1. Zn3GaAlN4 (Cc): GGA-PBEsol bulk elastic modulus 99 GPa